Computed values

rev-vdW-DF2 predicts that a layer of atomic N on the Si-terminated NbSi2(10-12) surface (4.9 N atoms/nm²) (remark: this method missed its lab check on pure metals) has an average adsorption energy per N atom relative to NH3(g) − 3/2 H2(g), negative if exothermic of -0.25 eV.